DFT results

IrCoSi2 (P21), +1.2% uniaxial strain along [001] by MACE-MPA-0 (machine-learned potential) → V/N 12.2 Å^3/atom